Compound & Space group & Functional & Remark & Mixing enthalpy with respect to Cmcm BaSe$_{3}$ and Cmcm CaSe$_{3}$ [meV atom⁻¹] \\
\hline
orthorhombic Ba1 Ca1 Se6 & Amm2, No. 38 & HSE06 & doubtful: the cell and its end members may not have kept one structure & 22.93 \\